Computed values

We ran r2SCAN+SOC on a neutral missing C atom (next to 3 Nb and 1 Si) in NbTi2Si2C5 in P3m1 (30-atom supercell, referenced to the pure elements) and found that its E_f is 0.92 eV. We ran r2SCAN+SOC on a neutral missing N atom (site 1 of 4) in TaNb2N3 in P-3m1 (48-atom supercell, referenced to the pure elements) (remark: doubtful: it includes the strain energy of another functional's geometry) and found that its E_f is 3.26 eV. When a neutral Zn-on-Mg antisite (site 3 of 3) in Mg5ZnO6 in P4/mmm (48-atom supercell, referenced to the pure elements) is calculated with r²SCAN, the E_f is 2.89 eV. We ran r2SCAN+SOC on a neutral missing Nb atom (site 3 of 3) in ordered Ta0.375Nb0.625 in P4/mmm (niobium-rich, 32 atoms/cell) (remark: doubtful: it includes the strain energy of another functional's geometry) and found that its E_f is 3.06 eV.